DFT results

We ran PBE0-D3(BJ)/SMD//B3LYP-D4 with 12 explicit outer waters on the deprotonation of aqueous [Hg(SO4)(H2O)5] to give [Hg(SO4)(OH)(H2O)2]⁻, 2 H2O and H⁺ (ligand, in any protonation state: sulfate) (remark: the same calculation in ωB97M-V/SMD missed its lab check; the method's mean absolute error on like measurements is 2.2 log units) and found that its pKa at 25 °C is 0.9.
We ran r2SCAN-D4/SMD//B3LYP-D4 with 12 explicit outer waters on [Mn(C5H7O2)(H2O)4]⁺(aq) = [Mn(C5H7O2)(OH)(H2O)3](aq) + H⁺(aq) (ligand, in any protonation state: acetylacetonate) (remark: the same calculation in ωB97M-V/SMD missed its lab check; the method's mean absolute error on like measurements is 2.6 log units) and found that its pKa at 25 °C is 7.2.
We ran r2SCAN-D4/SMD//B3LYP-D4 with no outer waters and a literature proton hydration energy on the acid dissociation [Pb(C2H6O7P2)(H2O)3] ⇌ [Pb(C2H5O7P2)(H2O)3]⁻ + H⁺ in water (ligand, in any protonation state: 1-hydroxyethane-1,1-diphosphonate) (remark: the same calculation in ωB97M-V/SMD missed its lab check; the method's mean absolute error on like measurements is 4.0 log units) and found that its pKa at 25 °C is 6.9.
We ran r2SCAN-D4/SMD//B3LYP-D4 with no outer waters and a literature proton hydration energy on the dissociation of [Cr(C2H7O7P2)(H2O)5]²⁺ into [Cr(C2H6O7P2)(H2O)4]⁺, H2O and H⁺ in water (ligand, in any protonation state: 1-hydroxyethane-1,1-diphosphonate) (remark: the same calculation in ωB97M-V/SMD missed its lab check; the method's mean absolute error on like measurements is 4.0 log units) and found that its pKa at 25 °C is -7.8.